Computed values

When the (0001) surface plane of ordered W$_{0.25}$Mo$_{0.75}$ (R$\bar{3}$m) (5.5 Å film) is calculated with DFT (LDA) (remark: doubtful: it includes the strain energy of another functional's geometry), the surface formation energy is 3.71 J m⁻².

We ran MACE-MPA-0 (machine-learned potential) on the (11$\bar{2}$0) surface plane of MgInAlO$_{4}$ (R3m) (4.9 Å film) and found that its surface formation energy is 1.15 J m⁻².

When the (10-10) surface of Hg3Zn2CdS3Se3 (P31m) (12.4 Å film) is calculated with DFT-PBEsol, the surface formation energy is 0.26 J m⁻².

When the (10$\bar{1}$0) surface plane of Pb$_{3}$S$_{2}$Se (P$\bar{3}$m1) (7.3 Å film) is calculated with RPBE (remark: doubtful: it includes the strain energy of another functional's geometry), the surface formation energy is 0.24 J m⁻².

We ran DFT-PBEsol on the (10$\bar{1}$0) surface plane of Ta$_{2}$NbP$_{3}$ (P$\bar{6}$2m) (14.8 Å film) and found that its surface formation energy is 2.83 J m⁻².

We ran DFT-PBE on the (001) surface plane of Sc$_{2}$InN$_{3}$ (Immm) (19.4 Å film) and found that its surface formation energy is 2.51 J m⁻².

We ran PBE+D3(BJ) on the (110) surface plane of alpha-calcium metal (11.7 Å film) and found that its surface formation energy is 0.67 J m⁻².

We ran SevenNet-l3i5 (machine-learned potential) on the (11$\bar{2}$0) surface plane of BaCu$_{2}$Ga (R$\bar{3}$m) (8.7 Å film) and found that its surface formation energy is 0.65 J m⁻².

We ran MS2 on the (0001) surface plane of 4H-metallic silver (7.1 Å film) (remark: doubtful: it includes the strain energy of another functional's geometry) and found that its surface formation energy is 1.01 J m⁻². Experiment gives Ag (Fm-3m) a mean surface energy of 1.13 J/m² (solid-vapor interface).

When the (11-20) surface of Ga3Al2NP4 (R3m) (7.5 Å film) is calculated with DFT-PBE (remark: doubtful: it includes the strain energy of another functional's geometry), the surface formation energy is 0.58 J m⁻².

When the (11$\bar{2}$0) surface plane of Mg$_{2}$PCl (P$\bar{6}$m2) (13.4 Å film) is calculated with DFT-r2SCAN, the surface formation energy is 0.34 J m⁻².

We ran DFT (LDA) on the (100) surface plane of LiBeAs (P4/nmm) (11.3 Å film) (remark: doubtful: it includes the strain energy of another functional's geometry) and found that its surface formation energy is 0.74 J m⁻².

We ran MACE-MPA-0 (machine-learned potential) on the (010) surface plane of aluminum orthoniobate (AlNbO$_{4}$) (Cmmm) (6.6 Å film) and found that its surface formation energy is 0.32 J m⁻².

When the (100) surface plane of ordered PdGe$_{0.5}$Si$_{0.5}$ (P2$_{1}$) (14.8 Å film) is calculated with PW91 (remark: doubtful: it includes the strain energy of another functional's geometry), the surface formation energy is 0.61 J m⁻².

When the (010) surface plane of Ba$_{2}$CuO$_{3}$ (Immm) (6.2 Å film) is calculated with PBE+D3(BJ) (remark: doubtful: it includes the strain energy of another functional's geometry), the surface formation energy is 1.02 J m⁻².

We ran r²SCAN+rVV10 on the (11-20) surface of MgZnTe2 (P3m1) (8.9 Å film) (remark: doubtful: it includes the strain energy of another functional's geometry) and found that its surface formation energy is 0.38 J m⁻².

We ran EAM (force field) on the (11$\bar{2}$0) surface plane of AuAg$_{3}$ (R$\bar{3}$m) (5.9 Å film) and found that its surface formation energy is 1.09 J m⁻².

When the (101) surface of CuO (P42/mmc) (10.2 Å film) is calculated with PBE+D3 (remark: doubtful: it includes the strain energy of another functional's geometry), the surface formation energy is 0.95 J m⁻².

We ran EAM (force field) on the (110) surface plane of bcc elemental iron (Im$\bar{3}$m) (12.0 Å film) and found that its surface formation energy is 1.65 J m⁻². When Fe (Im-3m) is measured, the mean surface energy is 2 J/m².

We ran DFT-PBE on the (001) surface plane of CoNiSi$_{2}$ (P2$_{1}$) (17.9 Å film) and found that its surface formation energy is 1.22 J m⁻².

When the (100) surface of CoCu2 (I4/mmm) (3.7 Å film) is calculated with MEAM (force field), the surface formation energy is 1.60 J m⁻².

We ran PET-OMAD-S (machine-learned potential) on the (100) surface plane of Si$_{3}$CGe$_{2}$ (I$\bar{4}$m2) (7.2 Å film) and found that its surface formation energy is 1.08 J m⁻².

When the (11-20) surface of YAlInN3 (P3m1) (8.1 Å film) is calculated with DFT-PBEsol, the surface formation energy is 1.80 J m⁻².

We ran revTPSS on the (010) surface of Ta2O5 (Pmmn) (19.5 Å film) (remark: doubtful: it includes the strain energy of another functional's geometry) and found that its surface formation energy is 0.68 J m⁻².